With r2SCAN+rVV10, we obtain for the trigonal PtSe2(0001)/rhombohedral Sb(0001) interface a work of separation of 0.317 J/m², a shortest distance across of 3.33 Å and a contact potential of 0.683 eV.
With r2SCAN+rVV10, we obtain for Fm-3m NbN(100) on Fddd TiGe2(111), fit 2 a work of separation of 1.46 J/m², a shortest distance across of 2.60 Å and a contact potential of -1.37 eV.